Calculated properties

* Ge(111), with one H on each top Ge atom, etch step (*Ge)SiH2Cl + HF(g) → *GeH + SiH2ClF(g) (HF breaking the last Si-Ge back bond), 1.25 nm² cell: r2SCAN+rVV10 change in outward dipole moment per cell from the initial surface to the transition state -0.14 e Å, TS Hirshfeld charge (reacting Ge atom) 0.00 e, TS Hirshfeld charge (reacting Si atom) 0.30 e, TS Hirshfeld charge (reacting F atom) -0.15 e, TS Hirshfeld charge (reacting H atom) 0.04 e, outward dipole difference per cell, μ_final − μ_initial, between the surfaces after and before the step, with any gaseous product desorbed 0.09 e Å
* Na-substituted m-phase ZrO2 (P21/c) with a Na cation fraction of 6.25% and a compensating O-vacancy fraction of 4.69%, stress-free, Zr30Na2O61 SQS supercell, one configuration: DFT-LDA (remark: not checked against measurements) short lattice constant of the pseudocubic cell 5.103 angstrom, pseudocubic lattice parameter b_pc, with a_pc ≤ b_pc ≤ c_pc 5.166 angstrom, largest of the three pseudocubic cell lengths 5.267 angstrom
* rutile TiO2(110), clean surface, reaction AlMe3 → AlMe2* + Me* (dissociative adsorption), in-plane supercell area 1.15 nm²: HSE06-D3(BJ)//r2SCAN+rVV10 (remark: not checked against measurements; sensitive to the slab's thickness) adsorption energy before reaction (negative if bound) -1.73 eV, product energy referenced to the separated reactants, at the energetically preferred site found -2.43 eV
* monoclinic HfO2, C substituting for O next to Sn substituting for Hf, charge +1, spin 1/2, on the O site with 3 Hf at a mean 2.08 Å, about C1 symmetry, nucleus: O with 2 Hf at 1.99 to 2.10 Å and 1 Sn at 2.06 Å, 2.8 Å from the atom with the most spin: r2SCAN on HSE06 geometries (remark: this charge is never the stable one) eQV_zz/h at the ¹⁷O nucleus -1.51 MHz, Voronoi atomic spin population ρ 0.020 electrons
* amorphous In-Zn-O with In:Zn = 1:3, O atom (bonded to 1 In and 3 Zn; 3.70 Å from the defect) at an O vacancy holding two H (charge 0; as two H on metals; the missing O was bonded to 4 Zn; nearest metals Zn at 1.7 Å, Zn at 2.0 Å, Zn at 2.5 Å, Zn at 3.1 Å and Zn at 3.4 Å): r2SCAN meta-GGA (remark: not checked against measurements; a learned potential made the glass; includes a lasting rearrangement of the glass; with the core hole its sign may differ) O 1s binding energy shift in the initial-state approximation, relative to the O mean in the pristine film -0.20 eV, O 1s binding energy shift in the initial-state approximation, relative to the same atom without the defect -0.18 eV
* rhombohedral Bi2Se3 (R-3m, no. 166), Ti substituting for Bi: HSE06 hybrid DFT (remark: a further charge may be stable; this method missed its lab check) highest thermodynamically stable charge state 1 e, lowest stable charge state q 0.00 e
* amorphous Ga2O3, Ga atom (neighbours O at 1.86, 1.93, 1.95 and 2.04 Å; H at 1.64 Å; nearest metal Ga at 3.09 Å; 1.64 Å from the defect) at an O vacancy holding one H (charge -1; as H on metal; the missing O was bonded to 3 Ga; nearest metals Ga at 2.0 Å, Ga at 2.0 Å, Ga at 2.6 Å, Ga at 2.7 Å and Ga at 3.0 Å): LAK on r2SCAN geometries (remark: such values missed their lab check; a learned potential made the glass; metals trap two of the electrons) ⁷¹Ga quadrupolar coupling constant C_Q -19.8 MHz, EFG asymmetry parameter η 0.67
* cubic Si (Fd-3m, no. 227), Ni substituting for Si at the 90° Shockley partial, Burgers vector 1/6⟨112⟩, line along ⟨110⟩, glide plane (111), core structure: glide set, with the single-period reconstruction, one defect per 15.4 Å of line: r2SCAN meta-GGA nearest-neighbor distance of Ni in bulk, q = -1 2.25 angstrom, Lowdin charge of Ni, bulk defect in charge state -1 0.61 e, Hirshfeld moment on the Ni atom in the bulk crystal (q = -1) 1.00 Bohr magnetons
* β-Si3N4 (P63/m), P on Si's site next to P on Si's site, net spin 1 μB at charge -1 and 0 μB at charge -2: DD-r2SCAN (remark: it has rearranged away from the named sites; one charge is never the lowest (negative U); such barriers missed their lab check, and real ones can be far lower) height of the crossing point above the initial-state minimum in the configuration coordinate diagram, electron capture at q = -1 0.13 eV, Marcus-theory energy barrier to electron capture, initial charge -1 0.08 eV, E_b (Marcus), hole capture, q = -2 2.33 eV
* O vacancy near the interface of SiO2 on Si0.25Ge0.75(001) at its own lattice constant, layer: amorphous SiO2, distance from interface 2: 1.6 Å, bonded atoms: 2 Si: HSE06 hybrid DFT (remark: one site in one model; this method missed its lab check) effective correlation energy U (negative for negative-U behavior), charge state +1 -2.33 eV
* cubic C (Fd-3m, no. 227), interstitial Ar atom, neutral point defects, number density 1·10²⁰ cm⁻³: PBEsol (partly with r2SCAN force constants) + T-matrix and Boltzmann transport (remark: the same calculation in r2SCAN missed its lab check; from a small supercell, whose images affect the defect strongly) lattice thermal conductivity (T = 300 K, boundary mean free path Λ_b = 20 nm) 60.7 W m⁻¹ K⁻¹, lattice thermal conductivity (T = 300 K, boundary mean free path Λ_b = 100 nm) 152 W m⁻¹ K⁻¹, lattice thermal conductivity (T = 300 K, boundary mean free path Λ_b = 1000 nm) 285 W m⁻¹ K⁻¹
* isolated Au adatom at the B-type step (triangular microfacet) on Pt(111): r2SCAN+rVV10 (remark: this method missed its lab check on metal adatoms; the slab's magnetism may be an artefact) E_ad at the lower side of the step edge (isolated-atom reference, negative = stable) -3.902 eV
* rhombohedral perovskite AlLaO3, Si substituting for Al next to an interstitial H atom, q = 0, point group C1: PBEsol at r2SCAN's lattice (remark: may depend on the cell's size and k-points) length of the defect's H-Al bond 1.842 angstrom, mean Si–O distance (defect Si to 2 O neighbours) 1.770 angstrom
* 8-formula-unit perovskite BaTiO3 cell containing 1 Mg in place of Ti and 1 vacant O site, most stable configuration found, fully relaxed, monoclinic Cm, pseudocubic a ≤ b ≤ c: PBEsol on r2SCAN+rVV10 geometries (remark: this method missed its lab check) a-axis high-frequency permittivity ε_∞ 5.69, b-axis optical permittivity 5.69, clamped-ion dielectric constant in the c direction 5.42
* perovskite NaTaO3, (111) film at 0% biaxial strain, space group P21/c: r2SCAN+rVV10 (remark: not checked against measurements; functionals give different space groups) fractional contribution of oxygen to the valence band edge 0.98, Ta contribution to the conduction band minimum 0.95, O contribution to the conduction band minimum 0.05
* amorphous SiO2 slab bearing 4.1 OH per square nanometer of surface, band of the Ru-C stretch of CH bonded to two C and Ru (the higher in wavenumber of 2 such; 2 modes per cell) at the reacting site before the step O-H* + O-Ru(EtCp)* → (O)2Ru* + EtCpH (earlier: Ru(EtCp)(dmpd) binds at O-H and loses dmpd as Hdmpd; dmpd = 2,4-dimethylpentadienyl), 1.5 nm² per periodic cell: DFT (PBEsol) (remark: not checked against measurements; one small patch, and a learned potential made the glass; less sure, as it couples to atoms that were held) integrated IR absorption intensity per cell, polarised along the surface normal 2.8 km/mol
* fluorinated bixbyite Y2O3(111), with 9.3 F per nm², etch step *YF3 + *O + HF(g) + H2O(g) → *YF3-F + *O-H + H2O(g) (HF splitting its H-F bond over YF3 and O, with H2O as the proton's relay), A_cell = 1.94 nm²: HSE06-D3(BJ)//r2SCAN+rVV10 (remark: not checked against measurements; a better way to the gas may need less; the surface has many forms, and lower ones may exist) desorption energy of the gas-phase product 0.83 eV
* amorphous Ga-Zn-O with Ga:Zn = 5:1, Ga atom (bonded to 4 O; 3.76 Å from the defect) at interstitial H (charge -1; as a hydroxyl; nearest metals Ga at 2.4 Å, Ga at 2.5 Å, Ga at 2.6 Å, Ga at 3.1 Å and Ga at 3.2 Å): HSE06 on r2SCAN geometries (remark: such values missed their lab check; a learned potential made the glass; metals trap two of the electrons; includes a lasting rearrangement of the glass) ⁷¹Ga quadrupolar coupling constant C_Q -18.2 MHz
* 2×1-reconstructed clean Si(001), reaction SnH4(g) → SnH3* + H* (dissociative adsorption) at the two atoms of one dimer (bare Ge and bare Ge), in-plane supercell area 2.36 nm²: HSE06-D3(BJ)//r2SCAN+rVV10 (remark: not checked against measurements) adsorption energy before reaction (negative if bound) -0.84 eV
* SiH2I2* dissociation into SiHI2* and H* on Si-terminated Mo3Si(110) with 7.4 preadsorbed Br atoms per nm², slab cell with a surface area of 1.35 nm²: harmonic transition-state theory on r2SCAN+rVV10//rev-vdW-DF2 (remark: the same calculation in rev-vdW-DF2 missed its lab check on clean surfaces' barriers; the layer rearranges into a higher form than its reference, and a lower one may exist; an adsorbed state may be short-lived; only an estimate, as no saddle converged) common logarithm of the rate constant of the back reaction in s⁻¹ per site, at 300 °C and unit coverages 11.4
* Ti(N(CH3)2)Cl adsorbed on Si/Ti-terminated C54-TiSi2(131) (axes a < b < c): r2SCAN+rVV10//rev-vdW-DF2 (remark: the same calculation in rev-vdW-DF2 missed its lab check) formation energy E_f with respect to solid titanium and gaseous CH4, NH3, HCl and H2 -2.81 eV
* Be on Ta's site in amorphous Ni50Ta50, mean over sites: r2SCAN meta-GGA (remark: this method missed its lab check; a learned potential made the glass; some hops differ from the host atom's; only 2 sites gave a value; sites were chosen for an easy hop of the host's atom) vacancy-hop activation energy relative to Ta self-diffusion (migration barrier difference minus binding energy) 0.69 eV
* gaseous nBu, name: butyl radical: binary-encounter-Bethe (BEB) theory on G0W0 levels//ωB97X-D3(BJ) (remark: not checked against measurements) total electron impact ionisation cross-section at 70 eV 11.9 Å², total electron impact ionisation cross-section at 100 eV 11.5 Å², total electron impact ionisation cross-section at 200 eV 8.98 Å², total electron impact ionisation cross-section at 500 eV 5.21 Å², total electron impact ionisation cross-section at 1000 eV 3.14 Å²
* WO on Si-terminated tetragonal WSi2(112) with 12.1 preadsorbed O atoms per nm², slab cell with a surface area of 1.24 nm²: rev-vdW-DF2 (remark: this method missed its lab check on clean surfaces; the surface itself rearranges; the layer rearranges into a higher form than its reference, and a lower one may exist; may include a further rebuilding of the surface) ΔE_f (vs. W(s), H2O(g), H2(g)) 1.79 eV, change in adsorption energy relative to the clean surface (positive = weaker binding) 2.20 eV